Formula, System, Method, Remark, Result
the gas-phase reaction Zn(N(CH3)2)(C2H5) → Zn(C2H5) + N(CH3)2, -, optB88-vdW//PBE0-D3(BJ), not checked against measurements, molar enthalpy of reaction at 298 K 260.3 kJ/mol
gas-phase reaction B(OEt)3 + NH3 → B(NH2)(OEt)2 + EtOH, -, r2SCAN-D4//PBE0-D3(BJ), not checked against measurements, "reaction enthalpy change, ΔH_rxn (298 K) 38.0 kJ/mol"
the gas-phase ligand exchange AlH(CH3)2 + SiH2I2 → Al(CH3)2I + SiH3I, -, PBE0-D3(BJ)//ωB97X-D3(BJ), not checked against measurements, enthalpy change from reactants to products at 298 K -82.9 kJ/mol
gas-phase reaction Hf(NMe2)3(OEt) → HfH(NMe2)3 + MeCHO, -, r2SCAN-D4//PBE0-D3(BJ), not checked against measurements, "reaction enthalpy change, ΔH_rxn (298 K) 231.1 kJ/mol"
gas-phase reaction TaEt5 + H2S → TaEt4(SH) + C2H6, -, r2SCAN-D4//PBE0-D3(BJ), not checked against measurements, "reaction enthalpy change, ΔH_rxn (298 K) -136.1 kJ/mol"
gas-phase reaction AlBrI2 → AlI2 + Br, -, optB88-vdW//PBE0-D3(BJ), not checked against measurements, molar enthalpy of reaction at 298 K 376.0 kJ/mol
Rh(CH2CHCH2)3 + N2H4 → Rh(CH2CHCH2)2(NH2NH) + CH3CHCH2 (gas-phase protonolysis), -, PBE0-D3(BJ)//ωB97X-D3(BJ), the same calculation in ωB97M-V missed its lab check on transition metals' reaction enthalpies, enthalpy change from reactants to products at 298 K 20.6 kJ/mol
the gas-phase reaction CH3CH2SH + Si(OCH3)(OSiH3)3 → CH3OH + Si(OSiH3)3(SCH2CH3), second reactant: a molecular model of a methoxy group; surface modeled: silica, ωB97M-V//ωB97X-D3(BJ), not checked against measurements, "enthalpy change from reactants to products at 298 K 58.8 kJ/mol; ΔG_rxn (100 °C, 1 bar) 70.6 kJ/mol; ΔG_rxn (200 °C, 1 bar) 73.8 kJ/mol; ΔG_rxn (300 °C, 1 bar) 76.9 kJ/mol; ΔG_rxn (400 °C, 1 bar) 80.0 kJ/mol"